{"compound": "AlAuTi", "space_group": "No. 194", "method": "r²SCAN+rVV10", "density [g/cm³]": 9.28, "energy relative to competing phases [meV per atom]": -29, "crystal binding energy relative to isolated atoms [eV per atom]": 4.71, "DOS at EF [per eV per atom]": 0.57}
{"compound": "O7TiV2", "space_group": "No. 205", "method": "r2SCAN", "density [g/cm³]": 2.77, "energy relative to competing phases [meV per atom]": -18, "crystal binding energy relative to isolated atoms [eV per atom]": 6.14}
{"compound": "AgCdCuSe4Si", "space_group": "No. 82", "method": "r2SCAN", "density [g/cm³]": 5.45, "energy relative to competing phases [meV per atom]": 11, "crystal binding energy relative to isolated atoms [eV per atom]": 3.28}
{"compound": "Al31Si", "space_group": "No. 221", "system": "non-spin-polarized", "method": "r2SCAN", "density [g/cm³]": 2.83, "crystal binding energy relative to isolated atoms [eV per atom]": 3.61, "DOS at EF [per eV per atom]": 0.34}
{"compound": "CaGdO2", "space_group": "No. 166", "method": "r2SCAN", "density [g/cm³]": 6.75, "energy relative to competing phases [meV per atom]": 111, "crystal binding energy relative to isolated atoms [eV per atom]": 6.00, "DOS at EF [per eV per atom]": 0.29}
{"compound": "AlAsSeZn", "space_group": "No. 31", "method": "r2SCAN", "density [g/cm³]": 4.49, "energy relative to competing phases [meV per atom]": 2, "crystal binding energy relative to isolated atoms [eV per atom]": 3.35}
{"compound": "HoInSn", "space_group": "No. 63", "method": "r²SCAN+rVV10", "density [g/cm³]": 8.79, "energy relative to competing phases [meV per atom]": 44, "DOS at EF [per eV per atom]": 0.51}
{"compound": "C40 CrSi2", "space_group": "No. 180", "method": "r2SCAN", "density [g/cm³]": 5.17, "energy relative to competing phases [meV per atom]": 21, "crystal binding energy relative to isolated atoms [eV per atom]": 4.52, "expt.": "density = 4910 kg/m³ (C40)"}
{"compound": "C14 Mn2Ti", "method": "r2SCAN", "density [g/cm³]": 6.16, "energy relative to competing phases [meV per atom]": -46, "crystal binding energy relative to isolated atoms [eV per atom]": 3.85, "DOS at EF [per eV per atom]": 0.56}
{"compound": "Zr5Sn3O", "space_group": "P63/mcm", "method": "r2SCAN", "density [g/cm³]": 7.73, "energy relative to competing phases [meV per atom]": 13, "crystal binding energy relative to isolated atoms [eV per atom]": 5.68, "DOS at EF [per eV per atom]": 0.56}
{"compound": "Bi2CaCd", "space_group": "No. 139", "method": "r2SCAN", "density [g/cm³]": 8.03, "energy relative to competing phases [meV per atom]": 22, "crystal binding energy relative to isolated atoms [eV per atom]": 2.43, "DOS at EF [per eV per atom]": 0.22}
{"compound": "sylvanite AgAuTe4", "method": "r²SCAN+rVV10", "density [g/cm³]": 7.95, "energy relative to competing phases [meV per atom]": -19, "crystal binding energy relative to isolated atoms [eV per atom]": 2.88, "DOS at EF [per eV per atom]": 0.04, "expt.": "density = 8 g/cm³ (sylvanite)"}
{"compound": "Al4GeSb2Se", "space_group": "No. 121", "method": "r²SCAN+rVV10", "density [g/cm³]": 3.97, "energy relative to competing phases [meV per atom]": 39, "crystal binding energy relative to isolated atoms [eV per atom]": 3.71}
{"compound": "Ca7LiO16", "space_group": "No. 1", "method": "r²SCAN0", "density [g/cm³]": 3.10, "energy relative to competing phases [meV per atom]": 70}
{"compound": "AsInTe3", "space_group": "No. 160", "method": "r²SCAN+rVV10", "density [g/cm³]": 5.84, "energy relative to competing phases [meV per atom]": 62, "crystal binding energy relative to isolated atoms [eV per atom]": 2.80}
{"compound": "Ge3La5", "space_group": "No. 193", "method": "r2SCAN", "density [g/cm³]": 6.17, "energy relative to competing phases [meV per atom]": 45, "crystal binding energy relative to isolated atoms [eV per atom]": 4.72, "DOS at EF [per eV per atom]": 0.68}
{"compound": "Hg2ZnTeS2", "space_group": "Cmc21", "method": "r²SCAN+rVV10", "density [g/cm³]": 6.98, "energy relative to competing phases [meV per atom]": 94, "crystal binding energy relative to isolated atoms [eV per atom]": 2.32}
{"compound": "AsIrLa", "space_group": "No. 109", "method": "PBEsol", "density [g/cm³]": 10.43, "energy relative to competing phases [meV per atom]": 18, "DOS at EF [per eV per atom]": 0.56}
{"compound": "Ba2O6TiZr", "space_group": "No. 225", "method": "r2SCAN", "density [g/cm³]": 6.16, "energy relative to competing phases [meV per atom]": 1, "crystal binding energy relative to isolated atoms [eV per atom]": 6.65}
{"compound": "RbBaPO4", "space_group": "Pnma", "method": "r²SCAN+rVV10", "density [g/cm³]": 4.76, "energy relative to competing phases [meV per atom]": -36, "crystal binding energy relative to isolated atoms [eV per atom]": 5.52}
{"compound": "Th4Pd15Tl", "space_group": "P4/m", "method": "r2SCAN", "density [g/cm³]": 12.55, "energy relative to competing phases [meV per atom]": -7, "crystal binding energy relative to isolated atoms [eV per atom]": 5.21, "DOS at EF [per eV per atom]": 0.11}
{"compound": "HfTi2Ge", "space_group": "Cmcm", "method": "PBEsol", "density [g/cm³]": 8.40, "energy relative to competing phases [meV per atom]": 14, "DOS at EF [per eV per atom]": 0.66}
{"compound": "Al3Fe2Si", "space_group": "No. 227", "method": "r2SCAN", "density [g/cm³]": 4.75, "energy relative to competing phases [meV per atom]": 8, "crystal binding energy relative to isolated atoms [eV per atom]": 4.38, "DOS at EF [per eV per atom]": 0.32}
{"compound": "Cu12SbO4(PO4)3", "space_group": "P3m1", "method": "r²SCANh", "density [g/cm³]": 5.42, "energy relative to competing phases [meV per atom]": 160}